Computed values

* Si7Ge in P-43m, +2.4% biaxial strain in the (001) plane: HSE06@PBE calculated minimum direct band gap 0.746 eV